Calculated properties

At the r2SCAN level, YGa₃ intermetallic (No. 221) shows a lattice constant a of 4.246 Å.